DFT results

We ran r2SCAN+U on the yttrium copper oxide Y2Cu2O5 [Pna21, #33] and found that its density is 5.42 g/cm3 and its formation energy ΔEcp relative to the most competing phases is 20 meV per atom.
When the lutetium iron boride LuFeB2 [Pnma, #62] is calculated with r2SCAN meta-GGA, the density is 9.45 g/cm3, the formation energy ΔEcp relative to the most competing phases is 75 meV per atom, the E_coh is 5.85 eV/atom and the N(EF) is 0.28 per eV per atom.
We ran r2SCAN+rVV10 on SbSe2 [C2/m] and found that its density is 5.64 g/cm3, its formation energy ΔEcp relative to the most competing phases is -2 meV per atom and its E_coh is 2.98 eV/atom.
When the La-Pd-Be compound La2Pd6Be [Fm-3m, #225] is calculated with r2SCAN meta-GGA, the density is 9.65 g/cm3, the E_coh is 4.85 eV/atom and the N(EF) is 0.54 per eV per atom.
When Ag2 C2 Ca1 O6 [R-3, #148] is calculated with r2SCAN meta-GGA, the density is 4.54 g/cm3, the formation energy ΔEcp relative to the most competing phases is 27 meV per atom and the E_coh is 5.19 eV/atom.
When the Pd-Ga-Sn compound Pd2GaSn3 [R-3m, #166] is calculated with r2SCAN meta-GGA, the density is 8.28 g/cm3, the formation energy ΔEcp relative to the most competing phases is 43 meV per atom, the E_coh is 3.81 eV/atom and the N(EF) is 0.38 per eV per atom.
We ran r2SCAN meta-GGA on the calcium tin telluride Ca8Sn2Te9 [P-3m1, #164] and found that its density is 4.43 g/cm3, its formation energy ΔEcp relative to the most competing phases is 34 meV per atom and its E_coh is 3.91 eV/atom.
We ran r2SCAN meta-GGA on Ba1 N2 O2 Si2 [P21/c, #14] and found that its density is 4.40 g/cm3, its formation energy ΔEcp relative to the most competing phases is -7 meV per atom and its E_coh is 6.09 eV/atom.
When the La-Ni-Zn compound LaNiZn [P-62m, #189] is calculated with r2SCAN meta-GGA, the density is 7.38 g/cm3, the formation energy ΔEcp relative to the most competing phases is 7 meV per atom, the E_coh is 3.70 eV/atom and the N(EF) is 0.70 per eV per atom.
We ran r2SCAN+rVV10 on the zirconium selenide Zr3Se2 [I4/mmm, #139] and found that its density is 6.62 g/cm3, its formation energy ΔEcp relative to the most competing phases is 65 meV per atom, its E_coh is 5.90 eV/atom and its N(EF) is 0.33 per eV per atom.
When the platinum gallium germanide Pt2GaGe [P21/m, #11] is calculated with r2SCAN meta-GGA, the density is 13.65 g/cm3, the formation energy ΔEcp relative to the most competing phases is -17 meV per atom, the E_coh is 5.13 eV/atom and the N(EF) is 0.19 per eV per atom.
When the iron silicide Fe3Si [Pm-3n, #223] is calculated with r2SCAN meta-GGA, the density is 6.99 g/cm3, the formation energy ΔEcp relative to the most competing phases is -28 meV per atom, the E_coh is 4.88 eV/atom and the N(EF) is 0.39 per eV per atom. Measurements on Fe3Si (Fm-3m) find a density of 7.191 g/cm³ (single crystal, 293 K).
We ran r2SCAN+rVV10 on Br2 Sr2 Te1 [R-3m, #166] and found that its density is 4.16 g/cm3 and its E_coh is 4.08 eV/atom.
When the Pd-Pb compound PdPb2 [I4/mcm, #140] is calculated with r2SCAN meta-GGA, the density is 12.20 g/cm3, the formation energy ΔEcp relative to the most competing phases is -3 meV per atom, the E_coh is 3.46 eV/atom and the N(EF) is 0.50 per eV per atom.
We ran r2SCAN meta-GGA on Al2 Ga1 O10 Sc3 Zn1 [Cm, #8] and found that its density is 4.42 g/cm3, its formation energy ΔEcp relative to the most competing phases is 36 meV per atom and its E_coh is 6.22 eV/atom.
We ran r2SCAN meta-GGA on F1 Lu1 O1 [R-3m, #166] and found that its density is 9.30 g/cm3, its formation energy ΔEcp relative to the most competing phases is 14 meV per atom and its E_coh is 6.77 eV/atom.